Formula, Symmetry, System, Method, Result
tin sulfide (SnS₂), -, "neutral sulfur antisite on the tin site (S_Sn) in a sheet, 36-atom supercell, Sn-rich conditions", PET-MAD-S 1.6+D3(BJ) (machine-learned potential), defect formation energy 4.11 eV
rhombohedral scandium indium oxide (ScIn₃O₆), R3, -, DFT-PBE, computed largest spacing between adjacent energy levels near the Fermi level 1.996 eV; computed energy gap between occupied and unoccupied states 1.996 eV
monoclinic tungsten molybdenum rhenium sulfide (WMo₂ReS₈), Pm, "2D sheet, number of layers: 1", PBE+D3(BJ), work function φ 4.27 eV
cubic LuReNiAl intermetallic, F4̄3m, -, PET-OMat-S (machine-learned potential), longitudinal acoustic velocity (polycrystalline average) 3.979 km s⁻¹; S-wave velocity of the polycrystalline material 1.875 km s⁻¹; Debye temperature from elastic constants 249.7 K